Computed values

L12 Pt3Zn [#221] | rev-vdW-DF2 (remark: not checked against measurements) | harmonic formation free energy at 200 °C -0.311 eV/atom | harmonic formation free energy at 300 °C -0.310 eV/atom | harmonic formation free energy at 400 °C -0.309 eV/atom
α-Al2O3 [R-3c], interstitial O, charge +2, spin 1, about C1 symmetry, nucleus: Al with 6 O at 1.77 to 1.94 Å, 1.87 Å from the atom with the most spin | HSE06 (remark: a lower, rearranged state exists; the ground state is unsure) | Voronoi spin population of the atom -0.001 electrons | l = 0 projected spin population in the atom's PAW sphere -0.002 electrons | p-orbital spin population in the atom's PAW sphere -0.001 electrons | d contribution to the site's PAW-sphere spin magnetisation 0.002 electrons
non-crystalline In–Ga–Zn oxide with [In]:[Ga]:[Zn] = 1:1:4, Ga atom (bonded to 4 O; 3.91 Å from the defect) at an O vacancy (charge +2; the missing O was bonded to 1 In, 1 Ga and 2 Zn; nearest metals Ga at 2.0 Å, Zn at 2.1 Å, Zn at 2.6 Å, In at 2.7 Å and Zn at 3.2 Å) | LAK on r2SCAN geometries (remark: such values missed their lab check; a learned potential made the glass; includes a lasting rearrangement of the glass) | ⁷¹Ga C_Q 14.6 MHz
reaction GeCl(OH)(g) + e⁻ → GeCl⁺(g) + OH(g) + 2e⁻ | B2GP-PLYP-D3(BJ)//ωB97X-D3(BJ) (remark: not checked against measurements) | E_th (thermochemical, 0 K) 11.79 eV
substrate-free 1L 2H-MoS2 with one Se adatom | rev-vdW-DF2 (remark: not checked against measurements) | binding energy of the free neutral atom to the sheet (positive if bound) 1.63 eV
C54 TiSi2(001) homojunction with 28.8 O at./nm² at the interface, bottom-to-top sequence, in-plane close-packed directions aligned, indexed with a < b < c | LDA + Landauer transport (remark: the same calculation in r2SCAN missed its lab check on sharp joins of pure metals; an idealized interface; tunneling, so only an order of magnitude; its magnetic state is unsure; a lower structure may exist) | RA product 690 fΩ m² | mean probability of electron backscattering at the interface 99.7 % | area-normalized Landauer conductance 0.001446 ×10¹⁵ S/m²
ZrI3 adsorbed on Si-terminated ZrSi2(021) (axes c < a < b) | optB88-vdW//rev-vdW-DF2 (remark: the same calculation in rev-vdW-DF2 missed its lab check) | chemisorption or physisorption energy (negative if bound) -3.92 eV | E_form (ref. Zr(s), HI(g), H2(g)) -6.51 eV
Si-terminated Mo5Si3(110) with an adlayer of CH, cell cross-section 1.01 nm^2 | rev-vdW-DF2 (remark: at best metastable in rev-vdW-DF2) | eΦ at an adsorbate coverage of 9.9 per nm² 4.02 eV | layer-averaged Bader charge of the adsorbates at a surface density of 9.9 nm⁻² -1.51 e | eΦ at an adsorbate coverage of 11.9 per nm² 4.04 eV | layer-averaged Bader charge of the adsorbates at a surface density of 11.9 nm⁻² -1.50 e
the gas-phase dissociative electron attachment e⁻ + Pd(OAc) → Pd⁻ + OAc | B2GP-PLYP-D3(BJ)//ωB97X-D3(BJ) (remark: not checked against measurements) | E_th (thermochemical, 0 K) 2.33 eV
amorphous In-Ga-Zn oxide (In:Ga:Zn = 2:3:1), O atom (neighbours Ga at 1.90 Å (which has 3 O), Ga at 1.96 Å (5 O), In at 2.13 Å (5 O); 2.66 Å from the defect) at an O vacancy holding two H (charge +1; as H2; the missing O was bonded to 1 In, 2 Ga and 1 Zn; nearest metals Ga at 2.1 Å, Ga at 2.3 Å, In at 2.4 Å, Zn at 2.8 Å and Ga at 3.4 Å) | HSE06 on r2SCAN geometries (remark: not checked against measurements; a learned potential made the glass; this form is never the stable one in HSE06) | Fermi contact coupling A_iso of ¹⁷O -52.5 MHz | principal ¹⁷O hyperfine coupling constant of smallest magnitude -42.4 MHz | intermediate-magnitude ¹⁷O A-tensor principal component -42.8 MHz | largest-magnitude principal value of the ¹⁷O hyperfine tensor -72.2 MHz
pseudomorphic Fe on graphene | r2SCAN+rVV10 in VASP (remark: this method missed its lab check on wetting) | binding energy per atom of the first monolayer relative to free atoms (positive = bound) 3.26 eV
germanium-doped P6₃mc GaN with 2.08% substitution on the nitrogen sublattice (9.2×10²⁰ dopant atoms/cm³), neutral dopants on a regular lattice, r2SCAN cell of the dopant-free crystal, SOC off | r2SCAN (remark: not checked against measurements; the valence band edge is ill-defined) | calculated mean energy of the majority-spin Ge p level in the gap (above the valence band edge) 0.67 eV | calculated bottom of the majority-spin Ge p level in the gap (above the valence band edge) 0.55 eV | calculated top of the majority-spin Ge p level in the gap (above the valence band edge) 0.73 eV | majority-spin Ge p gap-state occupancy 100 % | share on Ge of the majority-spin Ge p level in the gap 28 %
amorphous In-Ga-Zn oxide (In:Ga:Zn = 1:2:1), O atom (bonded to 1 In, 2 Ga and 1 Zn; 3.10 Å from the defect) at an O vacancy holding one H (charge +1; as H on metal; the missing O was bonded to 1 In, 2 Ga and 1 Zn; nearest metals Ga at 1.8 Å, In at 2.0 Å, Ga at 2.5 Å, Zn at 2.6 Å and Ga at 3.7 Å) | HSE06 on r2SCAN geometries (remark: such values missed their lab check; a learned potential made the glass) | C_Q(¹⁷O) 2.03 MHz
amorphous In2O3, O atom (bonded to 3 In; 3.09 Å from the defect) at an O vacancy (charge 0; the missing O was bonded to 3 In; nearest metals In at 1.9 Å, In at 2.4 Å, In at 3.1 Å, In at 3.7 Å and In at 3.8 Å) | r2SCAN (remark: not checked against measurements; a learned potential made the glass; the structure isn't a minimum in HSE06; it may ionize in a larger cell; includes a lasting rearrangement of the glass; with the core hole its sign may differ) | initial-state oxygen 1s core-electron binding energy minus its mean value in the film without defects -0.61 eV | initial-state O 1s core-level binding energy shift relative to the same atom in the defect-free structure -0.06 eV
the aqueous cleavage of the Si-N bond of Si(NH2)2F-NHSiH3 (a cluster model of silicon nitride) by F⁻ with NH4⁺, 3 further explicit waters, etchant at 1 mol/L, its parts already together, associative path | ωB97M-V/SMD//B3LYP-D4 (remark: this method missed its lab check) | ΔG(separated reactants → product complex) at 25 °C -67.3 kJ mol⁻¹
gas-phase reaction ScCp2(vinyl) → ScCp2 + vinyl | PBE0-D3(BJ) | Sc-C bond length to the leaving ligand in the reactant 2.221 angstrom | overall Wiberg-Mayer bond order between the leaving ligand and the rest of the complex 0.70 | relaxed force constant of the breaking bond 151 N/m | Bader charge of the leaving ligand in the reactant -0.66 e | D_e to unrelaxed fragments 351 kJ mol⁻¹